First-principles data

- La₂BeSiO₆ (Fm-3m): DFT (r2SCAN) atomic volume 10.2 Å^3/atom
- Nb₂Ge (Cmce): DFT (r2SCAN) ρ 8.30 g/cm3, formation energy with respect to competing phases 81 meV/atom, cohesive energy E_c 6.01 eV atom⁻¹, total DOS at the Fermi energy 0.49 per eV per atom
- α-Bi₂O₂(SeO₃) (Aem2): DD-r2SCANH with spin-orbit coupling computed bandgap energy 4.38 eV
- Ca₃Sc₂S₅ (C2/m): r2SCAN+rVV10 ρ 3.03 g/cm3, formation energy with respect to competing phases 47 meV/atom
- Zr₄Zn₃ (P6/mmm): DFT (r2SCAN) ρ 7.06 g/cm3, formation energy with respect to competing phases 19 meV/atom, cohesive energy E_c 4.13 eV atom⁻¹, total DOS at the Fermi energy 0.89 per eV per atom
- SiS₂ (Pna2₁): DFT (r2SCAN) bulk modulus B 29 GPa
- Ca₈Pd (Fm-3m), wavelength: 633, thickness: 10: PBEsol, from the optical spectrum Drude plasma frequency 2.88 eV
- CaMg₅Ta₂O₂N₆ (Pc): DFT (PBEsol) maximum thickness-shear mode (TSM) coupling k² 60.5 %, maximum effective transverse piezoelectric coefficient e31,f 7.08 C/m2, (e31,f²/ε)_max 91.9 GPa
- MgZn4S5 (I-4), (120) surface: DFT (r2SCAN) surface formation energy 0.57 J/m²
- Dy6ZnTiO12 (Cm), gap: HSE06, wavelength: 589, thickness: 500: r2SCAN with independent particles and HSE06's gap, at long wavelengths zero-frequency IPA refractive index n(0) 1.95, zero-frequency birefringence at the independent-particle level 0.033
- HfZrO₄ (P-4m2): r2SCAN+rVV10 ρ 8.33 g/cm3, formation energy with respect to competing phases 32 meV/atom, cohesive energy E_c 7.81 eV atom⁻¹
- (10-12) Li₃Pd₂Be₁₃ surface (P-6m2): DFT (PBEsol) surface formation energy 2.06 J/m²
- Mg₂BC (R3m), spin-orbit: if heavy: phonons alone in r2SCAN, at 300 K phonon-limited electrical resistivity at room temperature 8.61 μΩ cm, r2SCAN electron mean free path at room temperature, including any spin-orbit correction 12.4 nm
- Tb₃YN₂ (P6₃/mmc): DFT (r2SCAN) maximum phonon frequency ω_max at the Gamma point (no NAC) 441 cm⁻¹, lowest optic-mode frequency ω_opt,min 21 cm⁻¹, Y vibrational wavenumber (in phase with its own images) 65 cm⁻¹
- Th3Sb4 (I-43d), temperature: 300: DFT (r2SCAN) lattice contribution to the thermal conductivity at room temperature, maximized over direction (Boltzmann equation, r2SCAN functional) 2.81 W m-1 K-1, Tr(κ_L)/3 of the isotopically pure material at room temperature (BTE, r2SCAN functional) 2.82 W m-1 K-1, four-phonon contribution to the total scattering rate of heat-carrying phonons at room temperature (BTE, r2SCAN) 5.0 %, phonon mean-free-path at a normalised accumulated thermal conductivity of 0.5 at room temperature (Peierls–Boltzmann equation, r²SCAN) 29.9 nm, lattice thermal conductivity along the a axis at room temperature from the Boltzmann transport equation with r2SCAN 2.81 W m-1 K-1, component of the lattice thermal conductivity tensor along b at room temperature (DFT-r2SCAN, BTE) 2.81 W m-1 K-1; vs observed: thermal conductivity = 7.48 W/(m K)
- Cs2BaGeCl6 (P21/c): r2SCAN+rVV10 ρ 3.37 g/cm3, cohesive energy E_c 3.67 eV atom⁻¹